DFT results

[r2SCAN meta-GGA] low-density amorphous InGaZnO4 (5.24 g/cm³) with one O atom replaced by N, charge +1, as N bonded to an O, with O bonded to In at 2.11 Å, In at 2.27 Å, and N bonded to Ga at 1.86 Å, Ga at 1.87 Å (remark: a learned potential made the glass): r(O–N) = 1.517 Å, highest local vibrational mode frequency of the defect (harmonic, frozen host) = 826 cm^-1, net atomic charge of that O from Bader analysis = -0.89 e, net atomic charge of that N from Bader analysis = -0.91 e